| Crystal | System | Functional | Remark | Result |
|---|---|---|---|---|
| rock-salt sodium fluoride | neutral V(F) center, neutral, unpaired electrons: 1 | RPA+ on r2SCAN's orbitals | not checked against measurements | formation energy referenced to half an isolated F₂ molecule 7.00 eV |
| β-gallium oxide | neutral V(O) center (on the site with bonds of Ga 1.83, Ga 1.94, Ga 1.94 Å), neutral | r2SCAN meta-GGA | this method missed its lab check | formation energy referenced to half an isolated O₂ molecule 4.88 eV |
| HfO2 | neutral O vacancy (on the site with bonds of Hf 2.12, Hf 2.14, Hf 2.23, Hf 2.24 Å), polar orthorhombic, charge 0 | RPA+ on HSE06's orbitals | this method missed its lab check | formation energy referenced to half an isolated O₂ molecule 6.73 eV |
| rock-salt rubidium bromide | neutral V(Br) center, neutral, unpaired electrons: 1 | CCSD(T) embedded in RPA+ | this method missed its lab check | formation energy referenced to half an isolated Br₂ molecule 4.67 eV |
| SrF2 | neutral F vacancy, fluorite-type, charge 0, unpaired electrons: 1 | HSE06 hybrid DFT | not checked against measurements | formation energy referenced to half an isolated F₂ molecule 6.77 eV |
| zircon-type hafnium silicate | neutral V(O) center, neutral | RPA+ on HSE06's orbitals | this method missed its lab check | formation energy referenced to half an isolated O₂ molecule 6.26 eV |
| CsCl-type cesium iodide | Schottky pair | r2SCAN meta-GGA | not checked against measurements | formation energy with the defects far apart and fully ionised 1.26 eV |
| wurtzite beryllium oxide | neutral V(O) center, neutral | RPA+ on HSE06's orbitals | this method missed its lab check | formation energy referenced to half an isolated O₂ molecule 8.03 eV |